According to r²SCAN on HSE06 geometries, B on Si's site next to S on Si's site in diamond cubic Si [Fd-3m] (charge 0, spin 1/2, about C3v symmetry, nucleus: S with 3 Si at 2.32 to 2.33 Å, part of the defect, 3.06 Å from the atom with the most spin) (remark: probably depends on the cell's size; the isotropic part lacks core polarization) has an isotropic component of the sulfur-33 hyperfine interaction of 143 MHz and a uniaxial hyperfine constant (A∥ − a)/2 of sulfur-33 of -0.33 MHz.

At the DD-PBE0 on HSE06 geometries level, $\mathrm{S_{O}}$ in low quartz (silicon(IV) oxide) (charge +1, spin 1/2, about C1 symmetry, nucleus: S with 2 Si at 2.17 to 2.18 Å, part of the defect and with the most spin) (remark: the isotropic part lacks core polarization) shows an isotropic component of the sulfur-33 hyperfine interaction of 33.9 MHz and a uniaxial hyperfine constant (A∥ − a)/2 of sulfur-33 of 85.9 MHz.

According to HSE, S on O's site in bixbyite In2O3 [Ia-3] (charge +3, spin 1/2, about C1 symmetry, nucleus: S with 1 O at 1.59 Å and 3 In at 2.51 to 2.63 Å, part of the defect and with the most spin) (remark: this charge is never the stable one; the isotropic part lacks core polarization) has an isotropic component of the sulfur-33 hyperfine interaction of 23.5 MHz and a uniaxial hyperfine constant (A∥ − a)/2 of sulfur-33 of 52.7 MHz.